Task: estimate the HSE06 result for a (201) slab of beta-PbO (Pb-terminated, with half a layer of O and Pb beneath, from the bulk band edges).
Answer: ionization energy 5.51 eV

Q: What does HSE06 give for the (103) surface of AgCuIn2S4 (space group I-42m) (ending in half a plane of Ag over S, from the bulk band edges)?
A: The ionization energy is 5.91 eV.

Task: estimate the HSE06 result for the (010) surface of diopside (CaMgSi2O6) (space group C2/c) (ending in half a plane of O over Ca, from the bulk band edges).
Answer: ionization energy 8.45 eV

Q: What does HSE06 give for the (110) surface of PdSi3P4 (space group I-42m) (ending in Si2P2 over PdSiP2, from the bulk band edges)?
A: The ionization energy is 5.24 eV.